{"formula": "gas-phase dissociative ionization e⁻ + Cu(dmap)2 → Cu(dmap)⁺ + dmap + 2 e⁻", "case": "dmap: 1-dimethylamino-2-propoxo", "xc": "ωB97M-V//ωB97X-D3(BJ)", "remark": "not checked against measurements", "thermochemical threshold energy at 0 K [eV]": 10.75}
{"formula": "the gas-phase dissociative electron attachment e⁻ + MoCl2(NCMe)2 → MoCl2(NCMe)⁻ + MeCN", "case": "NCMe: acetonitrile", "xc": "B2GP-PLYP-D3(BJ)//ωB97X-D3(BJ)", "remark": "not checked against measurements; a ground state's spin is unsure", "thermochemical threshold energy at 0 K [eV]": -0.98}
{"formula": "gas-phase dissociative ionization e⁻ + ZnMe2(NH3) → ZnMe2⁺ + NH3 + 2 e⁻", "xc": "ωB97M-V//ωB97X-D3(BJ)", "remark": "not checked against measurements", "thermochemical threshold energy at 0 K [eV]": 9.30}
{"formula": "gas-phase dissociative electron attachment e⁻ + GaMe(NMe2)2 → GaMe(NMe2)⁻ + NMe2", "xc": "ωB97M-V//ωB97X-D3(BJ)", "remark": "not checked against measurements", "thermochemical threshold energy at 0 K [eV]": 1.91}
{"formula": "the gas-phase ion-pair formation e⁻ + AuMe(PMe3) → Au(PMe3)⁺ + CH3⁻ + e⁻", "xc": "B2GP-PLYP-D3(BJ)//ωB97X-D3(BJ)", "remark": "not checked against measurements", "thermochemical threshold energy at 0 K [eV]": 8.85}
{"formula": "the gas-phase ion-pair formation e⁻ + Hmmp → (CH3)2COH⁺ + CH2OMe⁻ (rearranged) + e⁻", "case": "parent molecule: 1-methoxy-2-methyl-2-propanol", "xc": "r²SCAN-D4//ωB97X-D3(BJ)", "remark": "not checked against measurements", "thermochemical threshold energy at 0 K [eV]": 7.63}
{"formula": "gas-phase dissociative electron attachment e⁻ + AlH2(nPr) → AlH2 + nPr⁻", "xc": "B2GP-PLYP-D3(BJ)//ωB97X-D3(BJ)", "remark": "not checked against measurements", "thermochemical threshold energy at 0 K [eV]": 3.35}
{"formula": "appearance of Cl⁺ from gaseous GeClI2 under electron impact (co-products: GeI2 + 2 e⁻)", "xc": "CCSD(T)//ωB97X-D3(BJ)", "remark": "not checked against measurements", "thermochemical threshold energy at 0 K [eV]": 15.06}
{"formula": "gas-phase dissociative ionization e⁻ + SnH3Ph → SnH3 + Ph⁺ + 2 e⁻", "xc": "CCSD(T)//ωB97X-D3(BJ)", "remark": "not checked against measurements", "thermochemical threshold energy at 0 K [eV]": 11.60}
{"formula": "electron-impact ion-pair formation from gas-phase InH2F giving InH2⁺ and F⁻", "xc": "B2GP-PLYP-D3(BJ)//ωB97X-D3(BJ)", "remark": "not checked against measurements", "thermochemical threshold energy at 0 K [eV]": 8.37}
{"formula": "dipolar dissociation (DD) of an isolated La(SiH3)3 molecule by electron impact to give SiH3⁻ and isomerized La(SiH3)2⁺", "xc": "r²SCAN-D4//ωB97X-D3(BJ)", "remark": "not checked against measurements", "thermochemical threshold energy at 0 K [eV]": 6.19}
{"formula": "F-loss channel forming CF3CH2CHF⁻ in DEA to gaseous CF3CH2CHF2", "case": "parent molecule: 1,1,1,3,3-pentafluoropropane", "xc": "B2GP-PLYP-D3(BJ)//ωB97X-D3(BJ)", "remark": "not checked against measurements", "thermochemical threshold energy at 0 K [eV]": 4.32}